DFT results

At the r2SCAN level, In at the Σ9 (114)[1-10] symmetric tilt grain boundary in fcc Cu (substituting on the most open Cu site, one solute atom per 1.08 nm²) (remark: this method missed its lab check) shows a solute binding energy relative to a substitutional site in bulk Cu, negative if bound of -0.62 eV.